Calculated properties

Formula; Theory; Newly formed Nb–P bond distance in product 1 [Å]; Nb–P Mayer bond order in the first product (new bond); Nb Hirshfeld charge (first product) [e]; Length of the newly formed H–Cl bond in the second product [Å]; BO_Mayer(H–Cl) of the new bond in product 2
the gas-phase protolysis NbCl5 + PH3 → Nb(PH2)Cl4 + HCl; ωB97X-D3(BJ); 2.46; 1.17; 0.66; 1.28; 0.99